Simulation summary

formula	symmetry	system	functional	remark	result
monoclinic HfO2 (-111) surface after fluorination (18.3 × 10¹⁴ F atoms/cm²)	-	surface F atom (bonded to Hf, and to Al of the adsorbate; 0.4 Å below the adsorbate-free surface's top heavy atom) beside reacted AlHMe2 (split into CH3Al (on F) and CH4 (with no bond to the surface)), adsorbed at a surface density of 0.76 × 10¹⁴ per cm²	HSE06 ΔSCF on r2SCAN+rVV10 geometries	its lab check passed, but had no case like this; the surface is metastable, as it has a lower form; other products may be lower; less sure, as electrons probably drifted into a level that the hole pulls down	F 1s core-level binding energy (CLBE, from the surface's pre-adsorption vacuum level, aligned to one measured peak) 693.27 eV
tetragonal SrTiO3	I4/mcm	Hg on Ti's site, net spin 1 μB at charge -1 and 0 μB at charge -2	r²SCAN	one charge is never the lowest (negative U); depends on the cell's size; may include a distortion of the host itself; this method missed its lab check	(1−/2−) level relative to the valence band maximum 0.61 eV; (1−/2−) level's depth below the conduction band minimum 1.69 eV
Mo/o-Hf0.5Zr0.5O2/Mo stack in short circuit ((001)-oriented Pca2_1 film, (110)-oriented metal)	-	8 cation planes thick, ordered alloy, bcc Mo strained to fit the film, abrupt single-domain model, polarization counted from cubic fluorite, with Mo in place of all the outermost cations and 1 O added for each outermost cation at its top interface, polarized toward the top interface	r2SCAN+rVV10	not checked against measurements	change in electron barrier height at the top interface relative to the stoichiometric interface 0.86 eV
germanium (100) (clean p(2×2) asymmetric-dimer starting surface, HF uptake 6.3 nm⁻²)	-	recoil ejection of GeF2 from the surface, 1.28 nm² cell, 0 K, initial velocity along the outward normal given to the whole GeF2 unit, which is anchored by 2 Ge-Ge bonds and whose Ge sits 3.38 Å below the top atom	r²SCAN	Bader's method divides the host's own bonds unreliably	initial Bader charge of the Ge recoil atom 1.12 e; pre-recoil average Bader net charge of the germanium atoms bonded to it -0.02 e
one Sr atom on free-standing monolayer 1T-ZrS2 with one S vacancy in the upper face	-	where it lands from above	r2SCAN+rVV10	this method missed its lab check	signed height from the midplane of the layer, positive above 2.81 Å
the reaction Ni(EtCp)2* → Ni(cyclo[C(CHCH3)CHCHCHCH])(EtCp)* + H* on Al/Ni-terminated NiAl(110) precovered with 4.9 C2H5 per nm²	-	1.64 nm² cell	RPBE//rev-vdW-DF2	-	transition-state energy referenced to the vapor-phase reactant 1.92 eV; E_TS(covered) − E_TS(clean), both relative to the gas phase 0.53 eV
rhombohedral LaAlO3	R-3c	N on O's site, net spin 1 μB at charge +2 and 2 μB at charge +1, in a metastable form at charge +1	HSE	one charge is never the lowest (negative U); a lower electronic state was found; such energies were too low in their lab check	Franck-Condon photoionization energy for electron release from charge +1 2.34 eV; vertical emission energy for radiative hole capture at charge state +1 3.13 eV
Si3N4 on the polar faces of GaN	-	Si atom (bonded to 2 N at 1.64 to 1.66 Å and 1 Si at 2.26 Å; 1.7 Å from the defect's centre; 4.6 Å into the amorphous Si3N4 from the interface at the Ga face (0001) of GaN) at an N vacancy (charge +1; 5.1 Å into the amorphous Si3N4 from the interface at the Ga face (0001) of GaN) in a stack	HSE06 ΔSCF	atoms' shifts narrowly missed their lab check; one small model of the interface; includes a wider rearrangement of the stack; atoms move off their sites; a lower structure may be missing; the frozen core made Si's shifts 12% too large in test molecules	Si 2p core-level shift with respect to the mean binding energy in the interior of a-Si3N4 without the defect -0.06 eV
gas-phase protolysis Nb((CH3)3CN)(N(CH3)2)3 + HI → Nb((CH3)3CN)(N(CH3)2)2I + HN(CH3)2	-	-	PW6B95-D3(BJ)//ωB97X-D3(BJ)	the same calculation in ωB97M-V missed its lab check on transition metals' reaction enthalpies	ΔH of reaction at 298 K -102.7 kJ/mol
bare Rh(111)	-	ordered monolayer of the phosphonic acid C6H7O3P (R-PO(OH)2 → RPO3H* + ½ H2, R = phenyl), 4.02 molecules per nm², 2 per cell	rev-vdW-DF2	-	mean number of adsorbate–substrate bonds 2 per molecule; average adsorbate–substrate bond length d(O–Rh) 2.12 Å
the gas-phase oxidative addition Pt(CH3)2(CO)2 + SiH2Cl2 → Pt(SiH2Cl)(CH3)2Cl(CO)2	-	-	ωB97X-D3(BJ)	the path may end in a higher isomer of the product	Hirshfeld charge on Pt in the product 0.39 e
H at an interstitial site in amorphous In-Ga-Sn oxide (In:Ga:Sn = 4:1:1 at. ratio)	-	E_F at CBM, ½H2 as reference state, 155-atom structure no. 4	HISS	a learned potential made the glass; the activation energy is too high, to judge by measurements on In-Ga-Zn oxides	sum of the lowest formation energy and the long-range migration barrier, charge +1 0.45 eV
zircon (ZrSiO4)	-	Mo(Si) defect	r2SCAN with HSE06 band edges	less sure for a partly filled d or f shell; the carriers may be the host's own; a charge may not be stable; the host's gap may be too narrow	(1−/3−) level relative to the valence band maximum 5.96 eV; (1−/3−) level's depth below the conduction band minimum 0.49 eV
reaction HfH(cyclo[CCHCHCHCH])CpCl* → HfH(cyclo[CCHCHCHCH])Cl* + (Cp)* on Hf/N-terminated HfN(100)	-	-	rev-vdW-DF2	the barrier may be far too high, as the path may not begin at the reactant's lowest pose; the saddle is mainly another motion than the bond's breaking	breaking Hf-C bond distance at the TS 2.75 Å; magnitude of the TS imaginary frequency with the slab atoms held fixed 38 cm-1; net charge on the adsorbate at the saddle point (Bader partitioning) -1.20 e; zero-point vibrational energy correction to the forward reaction barrier 0.00 eV
α-cristobalite SiO2(101) with 4.9 single silanols per nm²	-	V atom (in Cl3HOV; bonded to O and 3 Cl, and to O of the surface) of the adsorbed product of the step O-H* + VOCl3 → O-VCl3(OH)*, coverage 0.61 per nm²	r2SCAN ΔSCF on r2SCAN+rVV10 geometries	its lab check passed, but had no case like this; its calibration, in a metal, may not carry over; the product may have lower forms; less sure, as electrons probably drifted into a level that the hole pulls down; less sure for a transition metal in a compound	V 2p3/2 core-level binding energy (CLBE, from the surface's pre-adsorption vacuum level, aligned to one measured peak) 523.92 eV
gaseous PO2	-	name: phosphorus dioxide	binary-encounter-Bethe (BEB) theory on G0W0 levels//ωB97X-D3(BJ)	not checked against measurements	Maxwellian electron-impact ionization rate coefficient at T_e = 2 eV 4.2e-17 m³/s; Maxwellian electron-impact ionization rate coefficient at T_e = 3 eV 5.2e-16 m³/s; Maxwellian electron-impact ionization rate coefficient at T_e = 5 eV 4.7e-15 m³/s; Maxwellian electron-impact ionization rate coefficient at T_e = 10 eV 3.1e-14 m³/s